Calculated properties

With rSCAN, we obtain for a (100)-oriented Te5Se surface (space group #3) (film thickness 17.4 Å) a valence band maximum below the vacuum level of 5.23 eV.